Calculated properties

polar Pca2₁ Hf₀.₅Zr₀.₅O₂ containing Ba on 6.25% of cation sites together with compensating O-site vacancies on 3.12% of O sites, (001) film, εxx = εyy = 0%, single SQS cell (Hf₁₅Zr₁₅Ba₂O₆₂) | r2SCAN+rVV10 (remark: not checked against measurements) | one third of the trace of the static dielectric tensor at fixed strain 23.5 | κ along the surface normal of the film (static, fixed strain) 25.9 | average high-frequency dielectric constant ε∞ 4.84 | low-frequency dielectric constant along [100], the long axis, at constant strain 21.1 | low-frequency dielectric constant along [010], clamped cell 23.4 | low-frequency dielectric constant along [001], the polar axis, at constant strain 25.9
Y,H-codoped monoclinic Hf₀.₅Zr₀.₅O₂ (P21/c) with Y on 6.25% of cation sites and H on 3.12% of anion sites, σ = 0, single SQS configuration, Hf₁₅Zr₁₅Y₂O₆₂H₂ | PBEsol | one third of the trace of the static dielectric tensor at fixed strain 18.8 | smallest principal value of εr^S (static) 15.7 | second-largest principal static permittivity at constant strain 19.6 | highest principal static k value at fixed strain 21.2
monoclinic (P21/c) Hf0.5Zr0.5O2 with Al on 6.25% of the cation sites and F on 3.12% of the anion sites, stress-free, one quasi-random Hf15Zr15Al2O62F2 cell | r2SCAN | one third of the trace of the static dielectric tensor at fixed strain 18.5 | smallest principal value of εr^S (static) 15.5 | second-largest principal static permittivity at constant strain 19.8 | highest principal static k value at fixed strain 20.3
ZrO₂ in the polar orthorhombic Pca2_1 structure with N substituted on 1.56% and H on 1.56% of the anion sites, Zr₃₂O₆₂NH periodic cell, no epitaxial constraint, relaxed lattice | PBEsol | one third of the trace of the static dielectric tensor at fixed strain 26.2 | low-frequency dielectric constant along [100], the long axis, at constant strain 22.8 | low-frequency dielectric constant along [010], clamped cell 28.1 | low-frequency dielectric constant along [001], the polar axis, at constant strain 27.8
Hf₀.₅Zr₀.₅O₂:Sr (6.25 cat%) in the monoclinic P21/c phase with compensating V_O on 3.12% of sites, in-plane lattice fixed to the polar phase's (001) plane at +2% biaxial strain, most stable orientation of this phase, one Hf₁₅Zr₁₅Sr₂O₆₂ special quasirandom structure | PBEsol (remark: not checked against measurements) | one third of the trace of the static dielectric tensor at fixed strain 19.4 | clamped static ε⊥ with the long axis and the twofold axis in-plane 21.7 | average high-frequency dielectric constant ε∞ 4.98 | smallest principal value of εr^S (static) 16.6 | second-largest principal static permittivity at constant strain 20.0 | highest principal static k value at fixed strain 21.8
(Y, Cl) co-doped rutile TiO₂ with 1 Y replacing Ti and 1 Cl replacing O in 16 formula units, lowest-energy configuration found, relaxed at zero stress, space group Cm, ideal rutile axes a ≤ b, single domain, clamped, 0 K | r2SCAN+rVV10 with PBEsol's Born charges and ε∞ (remark: this method missed its lab check; the rutile cell can't hold a distortion that may lower it; a very soft mode makes the permittivity uncertain along one axis; the cell is polar, so this may be a frozen ferroelectric's response; undoped rutile TiO2 comes out much too soft) | Tr(ε_static)/3 122 | static εr (E ∥ a) 120 | static dielectric tensor component εbb 120 | c-axis static dielectric constant 126
La-doped tetragonal HfO₂ (P42/nmc, 6.25% cation substitution, 1.56% of O sites vacant for charge compensation) with dopants sequentially filling adjacent cation planes perpendicular to the b axis of the polar phase, Hf₃₀La₂O₆₃ periodic cell, no epitaxial constraint, relaxed lattice | r2SCAN+rVV10 (remark: this method missed its lab check; the tetragonal cell is distorted, and is tetragonal only on average) | one third of the trace of the static dielectric tensor at fixed strain 30.6 | smallest principal value of εr^S (static) 23.2 | second-largest principal static permittivity at constant strain 27.0 | highest principal static k value at fixed strain 41.7
magnesium and niobium co-doped tetragonal-phase HfO₂ (P42/nmc), at 3.12% and 6.25% of cation sites, respectively, σ = 0, single SQS configuration, Hf₂₉Nb₂MgO₆₄ | PBEsol (remark: the same calculation in r2SCAN+rVV10 missed its lab check; the cell is held, and may deform if free; functionals disagree widely) | one third of the trace of the static dielectric tensor at fixed strain 73.7 | smallest principal value of εr^S (static) 18.8 | second-largest principal static permittivity at constant strain 92.2 | highest principal static k value at fixed strain 110.0
NaTaO₃ perovskite, (001) film, +2% biaxial strain, Amm2, pseudocubic a ≤ b, single domain at 0 K, fixed strain | LDA (remark: the same calculation in r2SCAN+rVV10 missed its lab check; a very soft mode makes the permittivity uncertain normal to the film; the cell is polar, so this may be a frozen ferroelectric's response; its symmetry isn't settled; the soft mode is very sensitive to the pseudopotentials) | Tr(ε_static)/3 301 | lower bound on the static permittivity normal to the film 73.0 | static εr (E ∥ a) 265 | static dielectric tensor component εbb 560 | lower bound on the static permittivity along c 73.0
Hf₀.₂₅Zr₀.₇₅O₂:La (12.5 cat%) in the monoclinic P21/c phase with compensating V_O on 3.12% of sites, σ = 0, single SQS configuration, Zr₂₁Hf₇La₄O₆₂ | r2SCAN | one third of the trace of the static dielectric tensor at fixed strain 20.8 | smallest principal value of εr^S (static) 17.9 | second-largest principal static permittivity at constant strain 21.4 | highest principal static k value at fixed strain 23.2
HfO₂:Al,Gd (P21/c monoclinic), Al on 6.25% and Gd on 6.25% of cation sites, compensating vacancies on 3.12% of O sites, σ = 0, single SQS configuration, Hf₂₈Al₂Gd₂O₆₂ | PBEsol | one third of the trace of the static dielectric tensor at fixed strain 18.4 | smallest principal value of εr^S (static) 16.4 | second-largest principal static permittivity at constant strain 18.6 | highest principal static k value at fixed strain 20.2
cation-codoped polar orthorhombic Hf₀.₅Zr₀.₅O₂ containing La (6.25% of cation sites) and W (3.12% of cation sites), σ = 0, single SQS configuration, Zr₁₅Hf₁₄La₂WO₆₄ | r2SCAN+rVV10 | one third of the trace of the static dielectric tensor at fixed strain 25.2 | low-frequency dielectric constant along [100], the long axis, at constant strain 21.7 | low-frequency dielectric constant along [010], clamped cell 27.8 | low-frequency dielectric constant along [001], the polar axis, at constant strain 26.3
perovskite-phase SrZrO₃ with Sc occupying 1 of the Zr sites and F occupying 1 of the O sites in 8 formula units, most stable configuration found, fully relaxed, P1 symmetry, pseudocubic a ≤ b ≤ c, clamped single-domain values at 0 K | r2SCAN+rVV10 with PBEsol's Born charges and ε∞ (remark: this method missed its lab check; the cell is polar, so this may be a frozen ferroelectric's response) | Tr(ε_static)/3 30.6 | static εr (E ∥ a) 29.8 | static dielectric tensor component εbb 29.7 | c-axis static dielectric constant 32.3
polar orthorhombic (Pca21) Hf₀.₇₅Zr₀.₂₅O₂ with Ti on 6.25% of the cation sites, σ = 0, single SQS configuration, Hf₂₃Zr₇Ti₂O₆₄ | PBEsol | one third of the trace of the static dielectric tensor at fixed strain 25.5 | low-frequency dielectric constant along [100], the long axis, at constant strain 22.4 | low-frequency dielectric constant along [010], clamped cell 28.5 | low-frequency dielectric constant along [001], the polar axis, at constant strain 25.6
cation-codoped polar orthorhombic Hf₀.₅Zr₀.₅O₂ containing Ba (6.25% of cation sites) and W (6.25% of cation sites), σ = 0, single SQS configuration, Hf₁₄Zr₁₄Ba₂W₂O₆₄ | r2SCAN | one third of the trace of the static dielectric tensor at fixed strain 31.5 | low-frequency dielectric constant along [100], the long axis, at constant strain 23.5 | low-frequency dielectric constant along [010], clamped cell 35.6 | low-frequency dielectric constant along [001], the polar axis, at constant strain 35.6
rutile TiO₂ with 1 Zn_Ti and 2 H_i per 16-f.u. cell, minimum-energy arrangement found, unstressed, SG P-1, parent rutile axes a ≤ b, single domain, T = 0 K, fixed strain | r2SCAN+rVV10 with PBEsol's Born charges and ε∞ (remark: this method missed its lab check; the rutile cell can't hold a distortion that may lower it; functionals disagree over twofold along one direction; functionals disagree on whether it's polar; undoped rutile TiO2 comes out much too soft) | Tr(ε_static)/3 207 | static εr (E ∥ a) 117 | static dielectric tensor component εbb 146 | c-axis static dielectric constant 359
tetragonal (P42/nmc) ZrO2 with Sr on 3.12% of the cation sites, compensating vacancies on 1.56% of the O sites and uncompensated vacancies on 3.12% of the O sites, stress-free, one quasi-random Zr31SrO61 cell | HSE06 (remark: the same calculation in r2SCAN+rVV10 missed its lab check; the tetragonal cell is distorted, and is tetragonal only on average) | one third of the trace of the static dielectric tensor at fixed strain 34.2 | smallest principal value of εr^S (static) 21.5 | second-largest principal static permittivity at constant strain 36.3 | highest principal static k value at fixed strain 44.7
tetragonal (P42/nmc) HfO2 with Sc on 6.25% of the cation sites and Mo on 3.12% of the cation sites, stress-free, one quasi-random Hf29Sc2MoO64 cell | r2SCAN+rVV10 (remark: this method missed its lab check) | one third of the trace of the static dielectric tensor at fixed strain 57.6 | smallest principal value of εr^S (static) 18.4 | second-largest principal static permittivity at constant strain 75.9 | highest principal static k value at fixed strain 78.7
tetragonal (P42/nmc) HfO2 with S on 3.12% of the anion sites, stress-free, Hf32O62S2 cell | r2SCAN+rVV10 (remark: this method missed its lab check; the tetragonal cell is distorted, and is tetragonal only on average) | one third of the trace of the static dielectric tensor at fixed strain 28.5 | smallest principal value of εr^S (static) 23.2 | second-largest principal static permittivity at constant strain 28.9 | highest principal static k value at fixed strain 33.6
perovskite-phase BaTiO₃ with Ta occupying 1 of the Ti sites and N occupying 1 of the O sites in 8 formula units, minimum-energy arrangement among those tried, cell and ions relaxed to zero stress, Cm, pseudocubic directions a ≤ b ≤ c, single-domain state, fixed cell, 0 K | r2SCAN+rVV10 with PBEsol's Born charges and ε∞ (remark: this method missed its lab check; the cell is polar, so this may be a frozen ferroelectric's response) | Tr(ε_static)/3 50.9 | static εr (E ∥ a) 56.1 | static dielectric tensor component εbb 56.1 | c-axis static dielectric constant 40.3
cation-codoped polar orthorhombic Hf₀.₅Zr₀.₅O₂ containing Al (3.12% of cation sites) and P (3.12% of cation sites), σ = 0, single SQS configuration, Hf₁₅Zr₁₅AlPO₆₄ | r2SCAN | one third of the trace of the static dielectric tensor at fixed strain 25.0 | low-frequency dielectric constant along [100], the long axis, at constant strain 19.4 | low-frequency dielectric constant along [010], clamped cell 27.1 | low-frequency dielectric constant along [001], the polar axis, at constant strain 28.6
HfO₂ (polar orthorhombic, No. 29) doped with Y on 3.12% of cation sites and F on 1.56% of anion sites, σ = 0, single SQS configuration, Hf₃₁YO₆₃F | PBEsol | one third of the trace of the static dielectric tensor at fixed strain 22.1 | low-frequency dielectric constant along [100], the long axis, at constant strain 19.7 | low-frequency dielectric constant along [010], clamped cell 24.3 | low-frequency dielectric constant along [001], the polar axis, at constant strain 22.3
Pb-substituted perovskite BaTiO₃ (2 Pb on Ba sites per 8 formula units), single special quasi-random structure, zero-stress relaxed, space group Cm (No. 8), pseudocubic axes with a ≤ b ≤ c, monodomain, 0 K, constant-strain conditions | LDA (remark: the same calculation in r2SCAN+rVV10 missed its lab check; the cell is polar, so this may be a frozen ferroelectric's response) | Tr(ε_static)/3 202 | static εr (E ∥ a) 271 | static dielectric tensor component εbb 271 | c-axis static dielectric constant 64.8
polar Pca2₁ HfO₂ containing Lu on 6.25% of cation sites together with compensating O-site vacancies on 1.56% of O sites, (111) film, εxx = εyy = 0%, single SQS cell (Hf₃₀Lu₂O₆₃) | LDA (remark: not checked against measurements) | one third of the trace of the static dielectric tensor at fixed strain 20.9 | κ along the surface normal of the film (static, fixed strain) 20.7 | average high-frequency dielectric constant ε∞ 5.09 | low-frequency dielectric constant along [100], the long axis, at constant strain 18.7 | low-frequency dielectric constant along [010], clamped cell 22.7 | low-frequency dielectric constant along [001], the polar axis, at constant strain 21.3
perovskite CaTiO₃ with 1 K on the Ca site and 1 Ta on the Ti site in 8 formula units, single stress-free SQS, space group P1, pseudocubic axes a ≤ b ≤ c, single-domain response at 0 K and constant strain | PBEsol (remark: the same calculation in r2SCAN+rVV10 missed its lab check; the perovskite cell's tilts and polarity may come from its cation order; the cell is polar, so this may be a frozen ferroelectric's response; r2SCAN+rVV10 overestimates undoped CaTiO3's permittivity) | Tr(ε_static)/3 167 | static εr (E ∥ a) 237 | static dielectric tensor component εbb 177 | c-axis static dielectric constant 87.0
monoclinic (P21/c) Hf0.5Zr0.5O2 with Y on 12.5% of the cation sites and Mo on 6.25% of the cation sites, stress-free, one quasi-random Hf13Zr13Y4Mo2O64 cell | PBEsol | one third of the trace of the static dielectric tensor at fixed strain 21.1 | smallest principal value of εr^S (static) 16.8 | second-largest principal static permittivity at constant strain 22.1 | highest principal static k value at fixed strain 24.3
tetragonal (P42/nmc) HfO2 with La on 12.5% of the cation sites and Mo on 6.25% of the cation sites, stress-free, one quasi-random Hf26La4Mo2O64 cell | r2SCAN (remark: the same calculation in r2SCAN+rVV10 missed its lab check; the tetragonal cell is distorted, and is tetragonal only on average) | one third of the trace of the static dielectric tensor at fixed strain 32.7 | smallest principal value of εr^S (static) 22.1 | second-largest principal static permittivity at constant strain 35.6 | highest principal static k value at fixed strain 40.3
oxygen-deficient, aluminum-doped ZrO₂ in the polar Pca21 structure (compensating vacancies on 1.56% of O sites, dopants on 6.25% of cation sites and filling adjacent cation layers one by one along the c axis), Zr₃₀Al₂O₆₃ periodic cell, no epitaxial constraint, relaxed lattice | r2SCAN+rVV10 | one third of the trace of the static dielectric tensor at fixed strain 25.3 | low-frequency dielectric constant along [100], the long axis, at constant strain 20.9 | low-frequency dielectric constant along [010], clamped cell 26.7 | low-frequency dielectric constant along [001], the polar axis, at constant strain 28.4
polar orthorhombic (Pca21) ZrO2 with Al on 3.12% of the cation sites and V on 3.12% of the cation sites, stress-free, one quasi-random Zr30AlVO64 cell | r2SCAN | one third of the trace of the static dielectric tensor at fixed strain 29.5 | low-frequency dielectric constant along [100], the long axis, at constant strain 23.2 | low-frequency dielectric constant along [010], clamped cell 32.2 | low-frequency dielectric constant along [001], the polar axis, at constant strain 33.0
strontium and molybdenum co-doped tetragonal-phase HfO₂ (P42/nmc), at 3.12% and 3.12% of cation sites, respectively, σ = 0, single SQS configuration, Hf₃₀SrMoO₆₄ | LDA (remark: the same calculation in r2SCAN+rVV10 missed its lab check; the cell is held, and may deform if free; linear only in small fields) | one third of the trace of the static dielectric tensor at fixed strain 47.5 | smallest principal value of εr^S (static) 21.3 | second-largest principal static permittivity at constant strain 47.1 | highest principal static k value at fixed strain 74.1
perovskite SrHfO3 with 1 Mg for Hf and 1 W for Hf in 8 formula units, lowest arrangement found, stress-free, space group P-1, pseudocubic axes a ≤ b ≤ c, single domain at 0 K and fixed strain | PBEsol (remark: the same calculation in r2SCAN+rVV10 missed its lab check) | Tr(ε_static)/3 38.0 | static εr (E ∥ a) 42.6 | static dielectric tensor component εbb 40.5 | c-axis static dielectric constant 31.0
monoclinic (P21/c) Hf0.5Zr0.5O2 with Ho on 12.5% of the cation sites and compensating vacancies on 3.12% of the O sites, stress-free, one quasi-random Hf14Zr14Ho4O62 cell | r2SCAN+rVV10 | one third of the trace of the static dielectric tensor at fixed strain 18.1 | smallest principal value of εr^S (static) 15.6 | second-largest principal static permittivity at constant strain 18.6 | highest principal static k value at fixed strain 20.2